melt-quenched amorphous InGaZnO₄ (quench rate 270 K/ps), O atom (neighbours Ga at 1.94 Å (which has 4 O), Zn at 2.03 Å (5 O), Ga at 2.04 Å (5 O), Zn at 2.07 Å (4 O); 2.33 Å from the defect) at interstitial H (charge 0; as H on metal; nearest metals Zn at 1.7 Å, In at 2.1 Å, Ga at 2.7 Å, Zn at 2.8 Å and Ga at 3.0 Å); LAK on r²SCAN geometries (remark: a learned potential made the glass; the structure isn't a minimum in HSE06; this form is never the stable one in HSE06); isotropic ¹⁷O hyperfine constant a_iso -34.3 MHz; ¹⁷O hyperfine coupling Axx (smallest-magnitude principal value) -12.9 MHz; ¹⁷O hyperfine principal value (intermediate in magnitude) -13.1 MHz; largest-magnitude ¹⁷O A-tensor principal component -76.9 MHz
amorphous In-Ga oxide (In:Ga = 1:5), O atom (neighbours Ga at 1.85 Å (which has 4 O), Ga at 1.88 Å (4 O), In at 2.12 Å (6 O); 2.48 Å from the defect) at an O vacancy (charge +1; the missing O was bonded to 1 In and 2 Ga; nearest metals In at 2.0 Å, Ga at 2.0 Å, Ga at 3.1 Å, Ga at 3.1 Å and Ga at 3.5 Å); LAK on r²SCAN geometries (remark: not checked against measurements; a learned potential made the glass; this form is never the stable one in HSE06); isotropic ¹⁷O hyperfine constant a_iso -47.2 MHz; ¹⁷O hyperfine coupling Axx (smallest-magnitude principal value) -38.2 MHz; ¹⁷O hyperfine principal value (intermediate in magnitude) -38.3 MHz; largest-magnitude ¹⁷O A-tensor principal component -65.2 MHz
amorphous gallium-zinc oxide (1:5 Ga:Zn), O atom (neighbours Zn at 1.96 Å (which has 4 O), Zn at 1.97 Å (4 O), Zn at 2.03 Å (3 O), Zn at 2.07 Å (4 O); 5.45 Å from the defect) at an O vacancy holding one H (charge 0; as H on metal; the missing O was bonded to 1 Ga and 2 Zn; nearest metals Ga at 1.6 Å, Zn at 2.1 Å, Zn at 2.9 Å, Zn at 3.1 Å and Zn at 3.5 Å); r²SCAN (remark: not checked against measurements; a learned potential made the glass; this form is never the stable one in HSE06); isotropic ¹⁷O hyperfine constant a_iso -50.4 MHz; ¹⁷O hyperfine coupling Axx (smallest-magnitude principal value) -41.5 MHz; ¹⁷O hyperfine principal value (intermediate in magnitude) -41.7 MHz; largest-magnitude ¹⁷O A-tensor principal component -67.8 MHz
amorphous mixed oxide of indium, gallium and zinc in the atomic proportions 5:1:6, O atom (neighbours Zn at 1.91 Å (which has 4 O), Zn at 1.92 Å (3 O), In at 2.07 Å (5 O); 2.58 Å from the defect) at interstitial H (charge 0; as H on metal; nearest metals Zn at 1.7 Å, Zn at 1.8 Å, Ga at 2.9 Å, In at 3.0 Å and Zn at 3.1 Å); r²SCAN (remark: a learned potential made the glass; the structure isn't a minimum in HSE06; this form is never the stable one in HSE06); isotropic ¹⁷O hyperfine constant a_iso -15.9 MHz; ¹⁷O hyperfine coupling Axx (smallest-magnitude principal value) 1.1 MHz; ¹⁷O hyperfine principal value (intermediate in magnitude) 1.2 MHz; largest-magnitude ¹⁷O A-tensor principal component -49.9 MHz